Computed values

We ran HSE06 hybrid DFT on V_O with 2 added H near the a-HfO₂/a-In₃GaZn₂O₈ interface (a-HfO₂ side of interface 2, d = 0.0 Å) (remark: one site in one model; one charge is only metastable; includes a wider rearrangement of the stack; this method missed its lab check) and found that its +2/0 trap level above the valence band edge of amorphous In₃GaZn₂O₈ is 3.39 eV.